First-principles data

* α-cristobalite SiO2(101) slab terminated by 4.9 single Si–OH groups per nm² of surface, etch step (*O)2(*S)SiF + HCl(g) → (*O)2SiClF + *SH (HCl breaking the Si-S back bond; S in place of one of the site's O neighbours), cell area 1.63 nm²: transition-state theory on HSE06-D3(BJ)//r2SCAN+rVV10 with a ωB97M-V cluster correction (remark: r2SCAN+rVV10 missed its lab check on barriers) log base 10 of the number of barrier crossings per second per open site from the gas at 25 °C and 1 Torr -16.4, log base 10 of the number of barrier crossings per second per open site from the gas at 250 °C and 1 Torr -8.2, log base 10 of the number of barrier crossings per second per open site from the gas at 600 °C and 1 Torr -3.8, log base 10 of the per-second reaction rate constant of the adsorbed species at 25 °C -11.7, log base 10 of the per-second reaction rate constant of the adsorbed species at 250 °C -1.7, log base 10 of the per-second reaction rate constant of the adsorbed species at 600 °C 3.7
* substitutional Al on one Si site 1.4 Å below the Si-terminated NiSi2(111) surface: BEEF-vdW on rescaled rev-vdW-DF2 geometries (remark: the same calculation in rev-vdW-DF2 missed its lab check on pure metals) formation energy of substitutional Al on the Si site (referenced to the elemental solids) -0.50 eV, segregation energy ΔE_seg referenced to a like site 4.6 Å beneath the surface (negative values favour this site) 0.28 eV
* Si(111) with one Cl bonded to every outermost Si atom, etch step (*Si)3SiCl + H2O(g) + H2O(g) → (*Si)3Si(OH) + HCl(g) + H2O(g) (H2O replacing Cl, with a second H2O as the proton's relay), 1.15 nm² supercell: r2SCAN+rVV10 (remark: this method missed its lab check on barriers) activation energy from the adsorbed state 0.89 eV, relative energy of the transition state, with the separated reactants as zero 0.40 eV, barrier for the reverse step, starting from the adsorbed products 0.98 eV, overall barrier height with desorption, max(Ej − Ei) for state j after state i 0.89 eV
* gaseous Mo(NtBu)2(NMe2)⁻, singlet, anion of: bis(tert-butylimido)(dimethylamido)molybdenum: ωB97X-D3(BJ) minimum center–ligand bond length r(Mo–N) 1.759 Å, longest Mo–N distance from the central atom to a ligand 1.990 Å, smallest ∠(N–Mo–N) 119 °, maximum N-Mo-N angle 121 °
* a-In–Ga–Zn–O with cation ratio In:Ga:Zn = 5:1:3, O atom (neighbours Zn at 1.98 Å (which has 6 O), In at 2.07 Å (6 O), In at 2.11 Å (6 O)), quenched, defect-free, sample ID 1, 1 eV broadening applied, energy calibrant: measured ZnO peak: LAK with a full core hole on r2SCAN geometries (remark: such values missed their lab check; a learned potential made the glass) E_onset (O K-edge, σ = 0.25 Mb) 531.16 eV, centre of gravity of the oxygen K-edge X-ray absorption spectrum over 528–548 eV 538.16 eV, energy of the 1st of 4 peaks in the oxygen K-edge X-ray absorption spectrum 532.9 eV, photon energy of O K-edge absorption peak 2 of 4 536.0 eV, O K-edge absorption peak energy (3rd of 4 peaks) 538.0 eV, O K-edge NEXAFS peak position (4th of 4) 541.7 eV
* non-crystalline InGaZnO4, O atom (bonded to 2 In and 1 Ga; 3.96 Å from the defect) at an O vacancy holding one H (charge +1; as H on metal; the missing O was bonded to 1 In, 1 Ga and 2 Zn; nearest metals Zn at 2.1 Å, Ga at 2.1 Å, In at 2.1 Å, Zn at 2.3 Å and Zn at 3.3 Å): LAK on r2SCAN geometries (remark: such values missed their lab check; a learned potential made the glass) ¹⁷O quadrupolar coupling constant C_Q 3.35 MHz
* a-InGaO (In:Ga = 1:1), In atom (with a share of the trapped electrons; neighbours O at 2.11, 2.16, 2.24, 2.25 and 2.28 Å; nearest metal In at 2.91 Å; 2.39 Å from the defect) at an O vacancy holding one H (charge -1; as H on metal; the missing O was bonded to 3 In and 1 Ga; nearest metals In at 2.0 Å, Ga at 2.1 Å, In at 2.2 Å, In at 2.4 Å and Ga at 3.2 Å): r2SCAN ΔSCF (remark: not checked against measurements; a learned potential made the glass; it may ionize in a larger cell; metals trap two of the electrons, and in HSE06 such forms are almost never as stable as charge +1; without the cell's charged background, about 0.2 eV higher per unit of positive charge) indium 3d core-level binding energy minus its mean value in the film without defects -0.57 eV
* free-standing (-111) slab of monoclinic (P21/c) ZrO2 with 6 cation layers, bare, doped with 1 La for Zr and 1 interstitial H per 44 Å² cell, dopants in the middle layers: r2SCAN+rVV10 (remark: not checked against measurements) mean effective co-ordination number of lanthanum 6.7, mean lanthanum bond length ⟨d⟩ 2.370 Å, average Bader charge on the lanthanum atoms 2.14 e, nearest La–H separation 3.89 Å, mean change of the bond vectors well away from the dopants 0.04 Å
* the reaction Al(CH3CH(CH2)CH3)2(Me-amd)* → Al(CH3CH(CH2)CH3)2* + Me-amd* on Al/Ni-terminated NiAl(110), Me-amd: N,N'-dimethylacetamidinate: harmonic transition-state theory on optB88-vdW//rev-vdW-DF2 (remark: the same calculation in rev-vdW-DF2 missed its lab check on barriers) lg(k_fwd/s⁻¹) at 200 °C 10.5, lg(k_fwd/s⁻¹) at 300 °C 10.9, lg(k_fwd/s⁻¹) at 400 °C 11.2, log10(k_rev/s⁻¹) at 300 °C, per site at unit coverages 8.2, log10 of the reactive sticking probability at 300 °C 0.0
* layer-doped Pca21 ZrO2 (Y cation fraction 6.25%, adjacent cation planes parallel to the ab plane filled in succession, charge compensated by vacancies on 1.56% of the O sublattice), Zr30Y2O63 supercell, zero stress: r2SCAN+rVV10 average transverse effective charge Z*T of Y 3.97 e, average transverse effective charge Z*T of Zr 5.35 e, average transverse effective charge Z*T of O -2.68 e
* Si2N2O/Si(001) interface, Si atom (bonded to 2 O at 1.62 Å and 2 N at 1.73 to 1.78 Å; 4.2 Å into the amorphous Si2N2O from the interface) in a stack: PBEsol ΔSCF on HSE06 geometries (remark: atoms' shifts narrowly missed their lab check; one small model of the interface; the frozen core made Si's shifts 12% too large in test molecules; includes this model's interface dipole) EB − ⟨EB⟩ for Si 2p (average taken inside the Si layer) 2.99 eV, initial-state contribution to the Si 2p core-level shift relative to the mean line inside the Si 1.38 eV, screening contribution to the Si 2p binding energy shift relative to the average in the interior of the Si layer 1.61 eV
* β-Si3N4(0001) with 6.0 NH2 and 6.0 NH per nm², etch step (*N)2(*NH)ZrF + HF(g) + H2O(g) → (*N)2ZrF2···*NH2 + H2O(g) (HF adding across the Zr-N back bond (to *NH), with H2O as the proton's relay; Zr in place of the reacting Si atom; the site also has a dative bond to *NH), 1.50 nm² cell: RPBE//r2SCAN+rVV10 (remark: not checked against measurements) ΔE_ads of the co-adsorbed reactant pair (negative if favorable) -0.26 eV, overall reaction energy (isolated reactants to isolated products) -1.06 eV, reaction energy ΔEr (free reactants to adsorbed products, desorption excluded) -0.77 eV, E_des of the gaseous product -0.29 eV
* Ru (elemental ruthenium) [P6_3/mmc], alternating A- and B-type close-packed steps on the (0001) surface, not reconstructed, height of one monolayer: RPBE on rescaled PBEsol geometries (remark: not checked against measurements; not converged with the slab's thickness or the k-mesh; not resolved from the numerical error) step-step interaction coefficient A (energy per unit length A/w², terrace width w) 180 meV Å
* a-In–Ga–Zn–O with cation ratio In:Ga:Zn = 2:3:1, O atom (bonded to 2 In and 1 Ga; 3.78 Å from the defect) at interstitial H (charge -1; as a hydroxyl; nearest metals Ga at 2.5 Å, Ga at 2.7 Å, In at 2.8 Å, In at 3.0 Å and Ga at 3.2 Å): r2SCAN meta-GGA (remark: such values missed their lab check; a learned potential made the glass; it may ionize in a larger cell; metals trap two of the electrons, and in HSE06 such forms are almost never as stable as charge +1) ¹⁷O quadrupolar coupling constant C_Q 5.36 MHz, quadrupolar asymmetry 0.24
* substrate-free ultrathin HfO2 film (polar orthorhombic Pmn21 parent phase, (100) orientation, 8 cation layers), Miller indices referred to a 3.4 × 5.1 × 3.8 Å cell, clean surface: LDA on r2SCAN+rVV10 geometries (remark: not checked against measurements) surface energy per unit area (mean of both faces) 2.06 J/m², total energy relative to the bulk m-phase (P21/c) 726.4 meV per cation, E_rel of the parent crystal (reference: bulk monoclinic P21/c) 101.0 meV per cation, magnitude of the vacuum potential step across the slab 0.01 eV
* [Ce(SO4)(H2O)7]⁺ cation in water, dodecahedral, doublet, ligand bound by 1 sulfuryl O; ligand, in any protonation state: sulfate: B3LYP-D4/C-PCM with no outer waters bond length from Ce to the ligand's sulfuryl O 2.397 Å, shortest Ce–O(aqua) bond length 2.569 Å, largest Ce–Ow bond distance 2.635 Å